r2SCAN+rVV10 run on clean (2 × 1) Si(001) surface, gain peak (mostly the Si-H stretch of SiH3 bonded to Si; the higher in wavenumber of 2 such) in the infrared difference spectrum (after less before, reacting groups only, field normal to the surface, 20 cm-1 line width) of the step Si2H6(g) → Si2H5* + H* (at neighbouring atoms of two dimers in one row (bare Si and bare Ge)), computational cell 2.4 nm² in area (remark: not checked against measurements; this method's intensities are noisy on Si and Ge, and weak ones by twofold or more; the product may have lower forms) finished: IR intensity increase ΔI per cell, as one line of the same peak height = 48 km/mol
r2SCAN+rVV10 run on amorphous SiO2 with 4.1 OH per nm², gain peak (mostly the antisymmetric Si-O stretch of O bonded to two Si) in the infrared difference spectrum (after less before, reacting groups only, field normal to the surface, 20 cm-1 line width) of the step O-H* + SiH2I2 → O-SiH2I* + HI, 1.5 nm² cell (remark: not checked against measurements; one small patch, and a learned potential made the glass; the product may have lower forms) finished: IR intensity increase ΔI per cell, as one line of the same peak height = 130 km/mol